ScNiSn (F-43m) / mBEEF / N(E) within ~0.2 eV of EF: 0.974 states/eV per atom / average Fermi velocity: 3.140 10⁵ m/s